Computed values

Task: estimate the rev-vdW-DF2 result for IrCl adsorbed on Ir(111) precovered with 5.8 I per nm² (1.03 nm² cell).
Answer: shortest bond from adsorbate Ir to surface Ir 2.63 Å and Ir-Cl bond length within the adsorbate 2.38 Å